{"formula": "ZrTiO4", "sg": "Pc", "case": "(010) surface, 4.9 Å film", "xc": "DFT (LDA)", "mean distance to the nearest neighbour [Å]": 1.886, "distance between the film's outermost nuclei [Å]": 4.119, "shortest distance between two atoms [Å]": 1.806}
{"formula": "In2NAs(100) surface", "sg": "No. 31", "case": "3.9 Å film", "xc": "DFT-r2SCAN", "mean distance to the nearest neighbour [Å]": 2.185, "distance between the film's outermost nuclei [Å]": 3.185, "shortest distance between two atoms [Å]": 2.052}
{"formula": "TiSi(110) surface", "sg": "No. 225", "case": "5.3 Å film", "xc": "DFT-PBEsol", "mean distance to the nearest neighbour [Å]": 2.479, "distance between the film's outermost nuclei [Å]": 3.928, "shortest distance between two atoms [Å]": 2.426}
{"formula": "Hg2ZnTe3(010) surface", "sg": "No. 44", "case": "13.7 Å film", "xc": "DFT-PBE", "mean distance to the nearest neighbour [Å]": 2.734, "distance between the film's outermost nuclei [Å]": 11.68, "shortest distance between two atoms [Å]": 2.648}
{"formula": "ordered Ga0.2Al0.8N(100) surface", "sg": "No. 12", "case": "12.6 Å film", "xc": "DFT-PBE", "mean distance to the nearest neighbour [Å]": 1.940, "distance between the film's outermost nuclei [Å]": 11.68, "shortest distance between two atoms [Å]": 1.821}
{"formula": "wurtzite ZnTe(11-20) surface", "sg": "No. 186", "case": "12.8 Å film", "xc": "DFT-PBEsol", "mean distance to the nearest neighbour [Å]": 2.595, "distance between the film's outermost nuclei [Å]": 11.09, "shortest distance between two atoms [Å]": 2.561}
{"formula": "PtS", "case": "(101) slab, about 9 Å thick, with Se for the outermost S", "xc": "DFT-PBEsol", "mean distance to the nearest neighbour [Å]": 2.282, "height between the outermost atoms [Å]": 7.869, "distance from a replaced site to the nearest atom of the rest of the film [Å]": 2.362}
{"formula": "Bi4Sb2Te9", "sg": "No. 12", "case": "free-standing 2D crystal, 2 layers", "xc": "PBE+D3(BJ)", "mean distance to the nearest neighbour [Å]": 3.055, "height between the outermost atoms [Å]": 17.76, "mean spacing of the layers [Å]": 10.14}
{"formula": "HfVTe4", "sg": "No. 10", "case": "free-standing 2D crystal, 1 layer", "xc": "rev-vdW-DF2", "mean distance to the nearest neighbour [Å]": 2.773, "height between the outermost atoms [Å]": 3.607, "lattice constant a [Å]": 3.778, "lattice constant b [Å]": 6.522}
{"formula": "OsRhAl2(110) surface", "sg": "No. 225", "case": "8.4 Å film", "xc": "DFT-PBEsol", "mean distance to the nearest neighbour [Å]": 2.548, "distance between the film's outermost nuclei [Å]": 6.368, "shortest distance between two atoms [Å]": 2.524}
{"formula": "NaLaTi2O6(100) surface", "sg": "No. 121", "case": "5.5 Å film", "xc": "DFT-PBE", "mean distance to the nearest neighbour [Å]": 1.963, "distance between the film's outermost nuclei [Å]": 4.537, "shortest distance between two atoms [Å]": 1.776}
{"formula": "KI", "sg": "Fm-3m", "case": "(001) surface, 14.0 Å film", "xc": "DFT-PBEsol", "mean distance to the nearest neighbour [Å]": 3.479, "distance between the film's outermost nuclei [Å]": 10.58, "shortest distance between two atoms [Å]": 3.460}
{"formula": "HfZrN2", "sg": "P4/mmm", "case": "(110) surface, 6.8 Å film", "xc": "DFT-PBE", "mean distance to the nearest neighbour [Å]": 2.221, "distance between the film's outermost nuclei [Å]": 4.803, "shortest distance between two atoms [Å]": 2.144}
{"formula": "L11 PtCu(10-10) surface", "case": "5.5 Å film", "xc": "DFT-PBE", "mean distance to the nearest neighbour [Å]": 2.594, "distance between the film's outermost nuclei [Å]": 4.582, "shortest distance between two atoms [Å]": 2.556}
{"formula": "HgSiN2(11-20) surface", "sg": "No. 156", "case": "7.8 Å film", "xc": "DFT-PBE", "remark": "doubtful: the cells may differ in a second way, such as a distortion that only some of them made, so their differences needn't come from the stated change", "mean distance to the nearest neighbour [Å]": 1.867, "distance between the film's outermost nuclei [Å]": 7.512, "shortest distance between two atoms [Å]": 1.749}
{"formula": "tetragonal GeO2(110) surface", "case": "12.5 Å film", "xc": "DFT-PBEsol", "mean distance to the nearest neighbour [Å]": 1.849, "distance between the film's outermost nuclei [Å]": 12.01, "shortest distance between two atoms [Å]": 1.800}